rhombohedral HfIn2MgO6 (R3, rhombohedral), -1.5% uniaxial deformation along [11-20]
functional: DFT-r2SCAN
calculated smallest valence-to-conduction band gap at the same k-point: 3.272 eV

La2S2Se (Immm)
functional: DFT-HSE06
calculated smallest valence-to-conduction band gap at the same k-point: 3.093 eV

trigonal Ge3Si (P3m1, trigonal), +1% isotropic strain within the (0001) plane
functional: evGW0@r²SCAN
calculated smallest valence-to-conduction band gap at the same k-point: 0.672 eV

monoclinic CdHgS3SeZn2 (Pm, monoclinic), +1.2% isotropic strain within the (001) plane
functional: GW (G0W0@HSE06)
calculated smallest valence-to-conduction band gap at the same k-point: 1.822 eV

orthorhombic I3In2Na (Immm, orthorhombic), biaxially strained by -4.5% in the (010) plane, cell otherwise fixed
functional: DFT-HSE06
calculated smallest valence-to-conduction band gap at the same k-point: 2.215 eV

tetragonal B2C2Sr (I4/mcm, tetragonal)
functional: DFT-HSE06
calculated smallest valence-to-conduction band gap at the same k-point: 1.406 eV

triclinic Au2Cl3HgI (P1, triclinic)
functional: DD-r²SCANH
calculated smallest valence-to-conduction band gap at the same k-point: 3.093 eV

rhombohedral Cd2Mg3S3Se2 (R3m, rhombohedral)
functional: DFT-r2SCAN
calculated smallest valence-to-conduction band gap at the same k-point: 2.055 eV